With ωB97X-D3(BJ), we obtain for the ligand redistribution AlH(CH3)Cl(g) + BH3(g) → AlH2Cl(g) + BH2CH3(g) a Al-H distance (new bond in the first product) of 1.57 Å, a Al-H Mayer bond order (new bond in the first product) of 0.95, a Hirshfeld charge on the Al in the first product of 0.52 e, a B-C distance (new bond in the second product) of 1.56 Å, a B-C Mayer bond order (new bond in the second product) of 1.16 and a Hirshfeld charge on the B in the second product of 0.18 e.
With ωB97X-D3(BJ), we obtain for the transition state of the gas-phase ligand exchange WH2Cp2 + Al(N(CH3)2)3 → WH(N(CH3)2)Cp2 + AlH(N(CH3)2)2 (singlet pathway) a Al-H distance (forming bond) of 1.62 Å and a Al-H Mayer bond order (forming bond) of 0.69.